Simulation summary

1. RhNi4 (I4/m): GGA-PBEsol (remark: without LO-TO splitting) highest zone-center phonon 262 cm-1
2. Fe$_{5}$WSi$_{4}$, slab cut parallel to the (110) plane, ~8 Å thick, indexed on the ordered crystal's axes, outermost Fe replaced by Cr: BEEF-vdW magnetic moment 0.4 μB/atom
3. CaCu4P2 (R-3m), Si substituting for P, 1 in 8: r2SCAN+rVV10 substitution energy 0.8 eV
4. Pt$_{3}$Ag$_{2}$, slab cut parallel to the (0001) plane, thickness of about 12 Å, with substitution of the outermost Pt by Ni: GGA-PBEsol work function 5.1 eV
5. Ti$_{3}$RuZn$_{2}$, slab cut parallel to the (101) plane, approximately 9 Å thick, {310} in cubic notation, with hafnium replacing the outermost titanium: HSE12s density of states within about 0.2 eV of the Fermi level 0.381 states/eV per atom, spin polarisation near the Fermi level -51.09 %, largest spin moment on one atom 1.290 μB
6. LiHfPtAl (No. 216): GGA-PBEsol lattice constant a 6.263 Å
7. Ag2RuBr6 (R-3), sheet, 2 layers: HISS electron affinity 5.9 eV
8. CaZr$_{3}$N$_{4}$ (No. 194), neutral nitrogen monovacancy ($\mathrm{V_{N}}$) (next to 6 Zr), cell size N$_{atoms}$ = 48: HSE density of states within about 0.4 eV of the Fermi level 0.222 states/eV per atom
9. PtAu$_{3}$ (No. 12), neutral interstitial hydrogen ($\mathrm{H_{i}}$), cell size N$_{atoms}$ = 32: r²SCAN largest shift of a host atom 0.120 Å
10. Sr2MgTeO6 (C2/m), Cl substituting for O (5-fold site), 1 in 24: MS1 net spin moment of the cell 0.999 μB, largest spin moment on one atom 0.230 μB
11. CoPt$_{2}$Cu$_{4}$ (No. 71), (100) surface, thickness t = 4.0 Å: r²SCAN density of states within about 0.2 eV of the Fermi level 0.478 states/eV per atom, spin polarisation near the Fermi level -34.54 %, largest spin moment on one atom 2.197 μB
12. CsCaBr3 (Cmcm): DSH (remark: doubtful: the step to a band edge, which was taken from another method's bands, may not hold here) calculated widest gap near the Fermi level 7.218 eV, calculated gap between filled and empty levels 7.218 eV
13. FePt$_{2}$ (No. 139), (001) surface, thickness t = 5.7 Å: LDA+SOC magnetic moment 1.2 μB/atom
14. WAlO$_{4}$ (No. 65), (100) surface, thickness t = 9.5 Å: r²SCAN surface energy 2.8 J/m2
15. ZrMnGe$_{2}$ (No. 129), (101) surface, thickness t = 10.4 Å: DFT-LDA (remark: doubtful: it includes the strain energy of another functional's geometry) surface energy 2.2 J/m2
16. Nb$_{5}$CrCN$_{5}$ (No. 6), bismuth-for-niobium substitution ($\mathrm{Bi_{Nb}}$) (site 5 of 5), substitution level 1/10: optB88-vdW (remark: not the ground state) density of states within about 0.4 eV of the Fermi level 0.384 states/eV per atom, spin polarisation near the Fermi level 5.47 %, net spin moment of the cell 5.943 μB, largest spin moment on one atom 2.849 μB
17. CdHg4Se2Te3 (I-4m2), (100) surface, 6.8 Å film: HSE calculated band gap 1.1 eV
18. TaMn$_{2}$Ge (No. 123): r²SCAN density of states within about 0.4 eV of the Fermi level 0.458 states/eV per atom, spin polarisation near the Fermi level -69.76 %, shear modulus (Hill average) 73.96 GPa, Young's modulus (Hill average) 190.0 GPa, elastic constant C11 400.3 GPa, elastic constant C12 132.2 GPa
19. rock-salt CaO (Fm-3m): MS1 calculated widest gap near the Fermi level 4.295 eV, calculated gap between filled and empty levels 4.295 eV [measured: band gap = 7.0 eV (NaCl type, approximate value)]
20. FeGa$_{4}$ (No. 229), neutral iron monovacancy ($\mathrm{V_{Fe}}$), supercell size: 25 atoms, chemical potential limit: Fe-rich: r²SCAN formation energy 1.7 eV
21. orthorhombic perovskite SrZrO$_{3}$ (No. 62), bismuth-for-zirconium substitution ($\mathrm{Bi_{Zr}}$), substitution level 1/8: optB88-vdW (remark: doubtful) net spin moment of the cell 0.024 μB, largest spin moment on one atom 0.004 μB
22. Pt$_{6}$Cu$_{5}$Al (No. 65), (010) surface, thickness t = 5.9 Å: r²SCAN density of states within about 0.2 eV of the Fermi level 0.631 states/eV per atom
23. Sc$_{6}$AlSn (No. 123), cadmium-for-tin substitution ($\mathrm{Cd_{Sn}}$), substitution level 1/4: HSE (remark: doubtful: it includes the strain energy of another functional's geometry) substitution energy 1.0 eV
24. BaAg2Ge2 (I4/mmm), (100) surface, 4.6 Å film: r2SCAN+SOC surface energy 0.8 J/m2
25. NbO-type WN, (110) surface, thickness t = 3.9 Å: HSE density of states within about 0.2 eV of the Fermi level 0.463 states/eV per atom
26. Hf6ZrTi2 (P6/mmm): optB88-vdW calculated band gap 0.0 eV
27. B$_{5}$P$_{2}$AsBiSb (No. 1): HSE03 electron effective mass 0.27 m_e
28. SrNi$_{4}$O$_{8}$ (No. 166): r²SCAN (remark: doubtful: it includes the strain energy of another functional's geometry) formation energy -1.4 eV/atom
29. In$_{2}$Al$_{3}$P$_{5}$ (No. 5), (100) surface, thickness t = 17.8 Å: GGA-PBEsol calculated band gap 1.2 eV
30. MoRhPt (No. 107), (110) surface, thickness t = 9.7 Å: BEEF-vdW density of states within about 0.2 eV of the Fermi level 1.135 states/eV per atom
31. UOSe (No. 129), neutral interstitial lithium ($\mathrm{Li_{i}}$), cell size N$_{atoms}$ = 24: GGA-PBEsol largest shift of a host atom 0.119 Å
32. Pt$_{2}$AuCuPd$_{4}$ (No. 139): EAM (force field) shear modulus (Hill average) 56.45 GPa, Young's modulus (Hill average) 155.9 GPa, elastic constant C11 316.9 GPa, elastic constant C12 148.4 GPa, elastic constant C13 193.1 GPa, elastic constant C33 257.2 GPa